With PET-MAD-S 1.6 (machine-learned potential), we obtain for Cd<sub>2</sub>HgS<sub>2</sub>Se [Cm] a volume per atom of 26.7 Å3/atom. Calculations on AgPbCl<sub>3</sub> [Pm] with r²SCAN yield a frequency of the highest optical mode at Γ in the computed cell of 225.5 cm-1. Calculations on Cu2ZnCl4 [P-42m] with LDA yield a hole conductivity effective mass (directional harmonic mean) of 1.472 m0, a G<sub>VRH</sub> of 10.82 GPa, a Young's modulus E in the Hill approximation of 29.54 GPa, an elastic stiffness constant C<sub>11</sub> of 45.17 GPa, an elastic stiffness constant C<sub>12</sub> of 30.07 GPa and an elastic stiffness constant C<sub>13</sub> of 34.07 GPa. Calculations on PbCdO2 [Pnma] (at 8 GPa) with PBEsol yield a static dielectric constant κ of 28.8.